According to optB88-vdW//rev-vdW-DF2, atomic H adsorbed on Ru(0001) precovered with 1.3 PhEt per nm² (1.59 nm² cell, PhEt: ethylbenzene) (remark: the same calculation in rev-vdW-DF2 missed its lab check on clean surfaces) has an energy of formation from H2(g) of -0.53 eV.
At the DD-PBE0 level, N on O's site in amorphous InGaZnO4 (at an O site originally bonded to Ga at 1.92 Å, Zn at 2.00 Å, Ga at 2.11 Å, In at 2.25 Å, Fermi level at the conduction band minimum, against ½N2 and ½O2) (remark: a learned potential made the glass; not checked against measurements, and a related check on crystals missed; one site in one model) shows an energy required to form the defect in charge state +1 of 6.18 eV and an energy required to form the defect in charge state -1 of 3.34 eV.
According to optB88-vdW//rev-vdW-DF2, the CH3CHCH adsorbate on Mo(111) (remark: the same calculation in rev-vdW-DF2 missed its lab check) has a reaction energy of formation from gaseous CH4 and gaseous H2 of 1.77 eV.